{"formula": "CaAg3O(PO4)3", "sg": "P21/m, no. 11", "xc": "r2SCAN", "net spin moment [μB/atom]": 0.0}
{"formula": "NiPd(NH3)4(C2O4)2·4H2O", "sg": "I222", "xc": "r²SCAN+U+rVV10", "net spin moment [μB/atom]": 0.0}
{"formula": "Sr4LaCo5O15", "sg": "C2", "xc": "r²SCAN+U", "net spin moment [μB/atom]": 0.0}
{"formula": "Rb3Np3ZrSe8", "sg": "R-3m, no. 166", "xc": "r²SCAN+rVV10", "net spin moment [μB/atom]": 0.8}
{"formula": "Y3Zr3CuTe2", "sg": "P-62m", "xc": "r2SCAN", "net spin moment [μB/atom]": 0.1}
{"formula": "Y2MgFe2", "sg": "Cmmm", "xc": "r2SCAN", "net spin moment [μB/atom]": 0.8}
{"formula": "La7Ag2Te2", "sg": "Imm2, no. 44", "xc": "r2SCAN", "net spin moment [μB/atom]": 0.0}
{"formula": "NaCu2MnCl6", "sg": "C2/c, no. 15", "xc": "r²SCAN+U", "net spin moment [μB/atom]": 0.4}
{"formula": "YCoZn", "sg": "Pnma, no. 62", "xc": "r2SCAN", "net spin moment [μB/atom]": 0.0}
{"formula": "MnAu3Zn4", "sg": "I4/mmm", "xc": "r2SCAN", "net spin moment [μB/atom]": 0.5}
{"formula": "BaAuF6", "sg": "P-1, no. 2", "xc": "r2SCAN", "net spin moment [μB/atom]": 0.0}
{"formula": "Na2NpBr6", "sg": "P42/mnm, no. 136", "xc": "r²SCAN+rVV10", "net spin moment [μB/atom]": 0.3}
{"formula": "CrRu3P2", "sg": "Pmc21, no. 26", "xc": "r2SCAN", "net spin moment [μB/atom]": 0.0}
{"formula": "KGdS2", "sg": "R-3m, no. 166", "xc": "r²SCAN+rVV10", "net spin moment [μB/atom]": 0.0}
{"formula": "MnAlO3", "sg": "P-1, no. 2", "xc": "r²SCAN+U", "net spin moment [μB/atom]": 0.0}
{"formula": "Fe2InI6Cl2", "sg": "P1, no. 1", "xc": "r²SCAN+U+rVV10", "net spin moment [μB/atom]": 0.0}
{"formula": "MgNiPt4Ga2", "sg": "P4/mmm", "xc": "r2SCAN", "net spin moment [μB/atom]": 0.0}
{"formula": "Na3Mg2TcO6", "sg": "C2/m, no. 12", "xc": "r2SCAN", "net spin moment [μB/atom]": 0.2}
{"formula": "Ba3AgUS6", "sg": "R-3c, no. 167", "xc": "r²SCAN+rVV10", "net spin moment [μB/atom]": 0.0}
{"formula": "Co2Ni", "sg": "Cmcm, no. 63", "xc": "r2SCAN", "net spin moment [μB/atom]": 1.4}
{"formula": "Ti5TaSb2", "sg": "P-4m2", "xc": "r2SCAN", "net spin moment [μB/atom]": 0.5}
{"formula": "Rh2AsO6", "sg": "P42/mnm", "xc": "r2SCAN", "net spin moment [μB/atom]": 0.1}
{"formula": "Gd2Y2CBr5", "sg": "C2/m", "xc": "r²SCAN+rVV10", "net spin moment [μB/atom]": 0.0}
{"formula": "CsNaPaCl6", "sg": "P-31c, no. 163", "xc": "r²SCAN+rVV10", "net spin moment [μB/atom]": 0.1}
{"formula": "VRh2Zn", "sg": "Pmmm", "xc": "r2SCAN", "net spin moment [μB/atom]": 0.0}
{"formula": "Ra2Mn2OSe2F2", "sg": "I4/mmm, no. 139", "xc": "r2SCAN", "net spin moment [μB/atom]": 0.0}
{"formula": "Ni3Pd12Cu", "sg": "P4/mmm, no. 123", "xc": "r2SCAN", "net spin moment [μB/atom]": 0.4}
{"formula": "CrSi4O10", "sg": "P-1, no. 2", "xc": "r²SCAN+U", "net spin moment [μB/atom]": 0.1}
{"formula": "La2CoPdC", "sg": "P4/mmm, no. 123", "xc": "r2SCAN", "net spin moment [μB/atom]": 0.0}
{"formula": "CuFeICl3", "sg": "P1, no. 1", "xc": "r²SCAN+U+rVV10", "net spin moment [μB/atom]": 0.0}
{"formula": "Ni4Rh3Ir4", "sg": "Immm, no. 71", "xc": "r2SCAN", "net spin moment [μB/atom]": 0.0}
{"formula": "ScZrGa", "sg": "P63/mmc, no. 194", "xc": "r2SCAN", "net spin moment [μB/atom]": 0.0}